DFT results

Within PBEsol, N at the Σ9 symmetric tilt GB in fcc Ir with boundary plane (114) and tilt axis [1-10] (areal solute density 0.8 atoms/nm²) (remark: the same calculation in r2SCAN missed its lab check; a lower structure may exist) is found to have a ΔE_seg of the lowest-energy segregation site vs. the most stable bulk Ir site (negative = favourable) of -1.75 eV.